DFT results

Crystal & Symmetry & Functional & Remark & Result \\
\hline
monoclinic Ba1 Pt2 Sb2 & P2$_{1}$/m & r²SCAN & - & V/N 24.4 Å³ per atom \\
monoclinic As4 Ca2 Hf1 Sc1 & P2/m & r²SCAN & - & V/N 23.0 Å³ per atom \\
monoclinic Co1 Ge1 Li4 O6 & C2 & r2SCAN+U shifted to the HSE06 gap & - & n$_{c}$(589 nm) 2.12; refractive index at 589 nm normal to the bc plane 2.31; index of refraction for b-polarized light (589 nm) 2.39 \\
triclinic Zn$_{3}$(HPO$_{4}$)(SeO$_{3}$)$_{2}$·H$_{2}$O & P$\bar{1}$ & r2SCAN + SOC & - & valence-band spin splitting 0.00 meV; valence-band linear Rashba/Dresselhaus spin-splitting coefficient 0.00 eV Å; energy separation of the spin-split conduction bands 0.00 meV; coefficient α of the linear-in-k spin splitting in the conduction band 0.00 eV Å \\
tetragonal Al1 Cr1 Fe14 & P4/mmm & r²SCAN & - & saturation magnetization 2.03 T; Fermi-level spin polarization -31 % \\
tetragonal Ni1 P2 Rh1 Sr1 & I$\bar{4}$m2 & r²SCAN & - & electric field gradient (EFG) V$_{zz}$ at strontium nuclei -1.67 ×10²¹ V/m²; electric field gradient asymmetry η at the strontium nucleus 0.00; size of the Sr NMR quadrupolar coupling C$_{Q}$ 12.3 MHz; highest zero-field quadrupole resonance frequency of the Sr nuclei 2.05 MHz; electric field gradient (EFG) V$_{zz}$ at nickel nuclei 2.21 ×10²¹ V/m²; electric field gradient asymmetry η at the nickel nucleus 0.00 \\
trigonal Ir1 Sr2 Zn6 & P$\bar{3}$m1 & r²SCAN & metallic, and in good metals electrons carry most of the heat & B/G ratio 2.24; longitudinal acoustic velocity 3.51 km s⁻¹; transverse wave speed c$_{T}$ 1.86 km s⁻¹; mean sound speed 2.07 km s⁻¹; characteristic Debye temperature Θ 230 K; amorphous limit of the lattice thermal conductivity 0.56 W/m-K \\
trigonal Hf1 In1 N1 Ti1 & P$\bar{3}$m1 & r²SCAN & - & average interband contribution to Im(ε) in the 800–2500 nm range 30 \\
tetragonal Fe3 V2 Zn1 & P4/mmm & r²SCAN & metallic, and in good metals electrons carry most of the heat & B/G ratio 1.55; longitudinal acoustic velocity 5.72 km s⁻¹; transverse wave speed c$_{T}$ 3.37 km s⁻¹; mean sound speed 3.73 km s⁻¹; characteristic Debye temperature Θ 479 K; amorphous limit of the lattice thermal conductivity 1.3 W/m-K \\
monoclinic Ac1 Cs1 Ge1 S4 & P2$_{1}$/m & r2SCAN+rVV10 & - & germanium 4s band centre (filled states only, valence band top at zero) -9.61 eV; per-atom electron population of the occupied Ge(4p) states 2.2; per-atom electron population of the occupied S(3p) states 4.7; sulfur 3p band centre (filled states only, valence band top at zero) -1.66 eV \\
monoclinic Li2 Na3 O6 Re1 & C2/m & r²SCAN & - & mean Bader atomic volume of sodium 7.5 Å³; mean Bader atomic volume of lithium 3.0 Å³; mean Bader atomic volume of rhenium 8.6 Å³; mean Bader atomic volume of oxygen 14.5 Å³ \\
tetragonal Ag1 Dy1 Te2 & P$\bar{4}$2$_{1}$m & r2SCAN+rVV10 & - & E$_{form}$ -1.08 eV per atom \\
triclinic C$_{18}$H$_{12}$Br$_{2}$N$_{2}$Pd & P$\bar{1}$ & r2SCAN+rVV10 & - & hole eff. mass (3° from [1$\bar{1}$0]) 7.9 m_e; hole eff. mass (10° from [110]) 9.7 m_e; valence-band hole effective mass at an angle of 10° to the reciprocal axis c* 40 m_e \\
CaZrRh & P4/nmm & r²SCAN & - & dip position in the reflection spectrum 570 nm; reflectance R(λ$_{dip}$) 34 % \\
SrAg2In3 & C2/m & r²SCAN & - & average Bader charge of Sr 1.42 e; average Bader charge of Ag -0.66 e; average Bader charge of In -0.03 e \\
tetragonal Ag1 La4 Y1 & P4/mmm & r²SCAN & - & absorptive part of the interband relative permittivity at 3 eV 8.8; absorptive part of the interband relative permittivity at 5 eV 3.5 \\